DFT results

When rhombohedral TiBiFe2O6 [R3, rhombohedral] is calculated with r²SCAN (remark: doubtful: it includes the strain energy of another functional's geometry), the formation energy is -1.97 eV per atom.

We ran GGA-PBEsol on monoclinic AgInPBr [P2/m, monoclinic] (at 6 GPa) and found that its longest distance from Br to its first shell of neighbours is 2.950 Å and its change in volume is -7.899 %.

When CoAgCu [Imm2] is calculated with EAM (force field), the shear modulus (Hill average) is 31.49 GPa, the Young's modulus (Hill average) is 87.61 GPa, the Poisson's ratio (Hill average) is 0.391, the longitudinal speed of sound in a polycrystal is 4.347 km/s, the transverse speed of sound in a polycrystal is 1.838 km/s and the elastic Debye temperature is 258.7 K.

We ran GGA-PBE on GeSc2Te4 [I-4m2] and found that its density is 5.462 g/cm³, its mean distance to the nearest neighbour is 2.911 Å, its lattice constant a is 5.909 Å, its lattice constant c is 11.72 Å and its mean distance from the Sc site to its 6 nearest neighbours is 2.938 Å.

When hexagonal Cs2Cd2Cl3Br3 [P-6m2, hexagonal] is calculated with HSE06@PBE, the calculated band gap is 4.26 eV.

We ran GGA-PBE on HfZrTi2Si8 [Cm] and found that its density of states within about 0.4 eV of the Fermi level is 0.279 states/eV per atom.

When monoclinic ordered Ta0.5Nb0.5P [Pc, monoclinic] is calculated with PET-MAD-S 1.6+D3(BJ) (machine-learned potential), the volume is 15.6 Å³ per atom.

When tetragonal Cd2ZnS3 [I-4m2, tetragonal] (-3% biaxial strain in the (001) plane) is calculated with AM05, the calculated smallest direct gap is 1.435 eV.

We ran GGA-PBE on monoclinic CuSbBr4 [P2/m, monoclinic] (at 1 GPa) and found that its calculated smallest direct gap is 0.673 eV.

When trigonal PbGaSnH [P3m1, trigonal] is calculated with GGA-PBE (remark: doubtful), the density of states within about 0.2 eV of the Fermi level is 0.173 states/eV per atom.

We ran LAK on CdSb [Pbca] (+1.5% biaxial strain in the (001) plane) and found that its energy relative to the unstrained cell is 2.568 meV/atom and its mean in-plane stress, positive in tension is 0.935 GPa.

When Ti4S7Te [R3m] is calculated with MACE-MPA-0 (machine-learned potential), the shear modulus (Hill average) is 23.89 GPa, the Young's modulus (Hill average) is 61.49 GPa, the elastic constant C11 is 81.06 GPa, the elastic constant C12 is 31.85 GPa, the elastic constant C13 is 31.47 GPa and the elastic constant C33 is 80.86 GPa.

When YMnSi [P4/nmm] is calculated with RPBE, the volume is 18.8 Å³ per atom.

When rhombohedral Nb13Mn8Al9 [R3m, rhombohedral] is calculated with GGA-PBE, the lattice constant a is 8.658 Å and the lattice constant c is 21.33 Å.

We ran GGA-PBE on trigonal ScAl4BN6 [P3m1, trigonal] (on the lattice of YAl4BN6) and found that its electron effective mass is 1.45 electron masses.

When cubic ordered Si0.5Sn0.5 [Pm-3m, cubic] is calculated with PW91, the mean Fermi velocity is 13.08 10⁵ m/s and the energy relative to the P3m1 structure is 370.9 meV/atom.